Calculated properties

Task: estimate the RPBE//rev-vdW-DF2 result for the reaction Ru(hfac)2(CO)2* → Ru(hfac)2(CO)* + CO* on Ru(0001) precovered with 3.8 CO per nm² (1.59 nm² cell, hfac: hexafluoroacetylacetonate) (remark: the reactant is unbound in this method, so this means little).
Answer: activation energy from the adsorbed reactant 0.14 eV

Q: What does r2SCAN with HSE06 band edges give for Rh on Zr's site in HfZrO4 (P21) (an ordered alloy) (remark: less sure for a partly filled d or f shell; an unsure finite-size correction; the host's gap may be too narrow)?
A: The transition level ε(3-/5-) measured from the VBM is 4.70 eV and the transition level ε(3-/5-) measured down from the CBM is 1.01 eV.